Simulation summary

At the r2SCAN level, Hf₂Sn₂C (P6₃/mmc) shows a bulk modulus of 120 GPa.
According to r2SCAN, Ni₈Cu₆Zn (P3̄m1) has a shear modulus of 77 GPa and a Young's modulus of 204 GPa.
At the r2SCAN+rVV10 level, CsSc15In12Hf3Se36 (P2/m) (no spin) shows a formation energy of -1.44 eV per atom.
At the r2SCAN+rVV10 level, Y5Ge4Se14 (P1) shows a largest atomic moment of 0.17 μB, a magnetisation of 0.00 T and a lead of parallel spins over the best other order of -2 meV per magnetic atom.
According to r2SCAN, a (0 0 1)-oriented Mg₂Zr₃Zn₂ surface (I4/mmm) has a work function of 2.88 eV.
At the HSE06 level, InAl3N4 (Pmn21) shows a calculated least direct gap of 3.93 eV and a calculated band gap with spin-orbit coupling of 3.93 eV.
According to r2SCAN, a (2 0 1̄)-oriented LiCaB₉ surface (C2/m) has a work function of 3.72 eV.
At the r2SCAN level, LiAgCuMg₄In₂AlS₁₀ (P2₁) shows a formation energy of -1.20 eV per atom.
At the r2SCAN level, lithium zinc antimonide (F4̄3m) shows a density of 5.28 g/cm³, an energy above competing phases of -48 meV/atom and a cohesive energy of 2.32 eV/atom. Experimentally, LiZnSb (GaGeLi type, P63mc) has a density of 5.222 g/cm³.
At the r2SCAN level, L12 FePd3 (Pm-3m) shows a volume of 14.4 Å³ per atom.
According to a search for surface states (r2SCAN), SbO(PO₄) (C2/c) (face: (1 1 0)) has a calculated part of the gap that surface states fill of 1.98 eV, a calculated reach of filled surface states into the gap of 1.88 eV and a calculated reach of empty surface states into the gap of 0.10 eV.
According to r2SCAN, Ti4Hg2TlC3 (R3m) has a formation energy of -0.65 eV per atom.
According to PBEsol, a (101̄1)-oriented palmierite-type Ba₃Nb₂O₈ surface has a surface energy of 0.54 J/m².
At the r2SCAN+rVV10 level, a (101̄2)-oriented CaCuBi surface (P6₃/mmc) shows a work function of 3.53 eV.
At the HSE06 level, CdIn₄Sb₄Se (R3m) shows a calculated least direct gap of 0.32 eV and a calculated band gap with spin-orbit coupling of 0.06 eV.
At the r2SCAN+rVV10 level, BiRuO₃(SeO₄) (P3̄) shows a volume of 14.4 Å³ per atom.
According to r2SCAN, Hf₃AgC₂ (P6₃/mmc) has a formation energy of -0.73 eV per atom.
At the r2SCAN level, the (21-1) surface of Ti5O (C2/c) shows a surface energy of 2.29 J/m².
At the HSE06 level, Sr₃Bi₄O₉ (P1) shows a calculated least direct gap of 3.16 eV.
At the r2SCAN level, manganese silicon nitride (Pna2₁) shows a largest atomic moment of 3.87 μB, a magnetisation of 0.00 T and a lead of parallel spins over the best other order of -264 meV per magnetic atom.
At the r2SCAN level, ordered Hf₀.₅Ti₀.₅W₂ (F4̄3m) shows a formation energy of -0.06 eV per atom.
According to r2SCAN, a (0 1 3)-oriented TiCoP surface (Pnma) (spin-restricted) has a work function of 4.11 eV.
According to r2SCAN, Ba2Ti3VAs4O2 (Cmmm) has a volume of 19.9 Å³ per atom.
At the r2SCAN+rVV10 level, AgHf3S6 (P-31m) shows a shear modulus of 28 GPa and a Young's modulus of 72 GPa.
According to HSEsol, Sr₅Sc₁₂TeSe₂₄ (P1) has a formation energy of -1.93 eV per atom.
According to r2SCAN, the (001) surface of HfPt5Zn (P4/mmm) has a work function of 4.35 eV.
According to r2SCANh, Zn8Al8BiAs7S8 (R3m) has a formation energy of -0.78 eV per atom.
According to r2SCAN, the (10-12) surface of Mo5Ga (P-3m1) has a work function of 3.98 eV.
According to HSE06, Tl3InTiGeO10 (P21/m) has a volume of 12.2 Å³ per atom.
According to r2SCAN+rVV10, Lu₅Bi₃S₁₂ (P2₁/m) has a formation energy of -1.54 eV per atom.
At the r2SCAN level, Pt₂CuGa (I4/mmm) shows a density of 15.60 g/cm³, an energy above competing phases of -30 meV/atom, a cohesive energy of 5.04 eV/atom and a states at Fermi level of 0.24 per eV per atom.
According to the study of adsorption in HSE06 (starting from r2SCAN's structures), a (0001)-oriented NiGeO₃ surface (R3̄) (slab: large) has an adsorption energy of CO by HSE06 of -0.36 eV.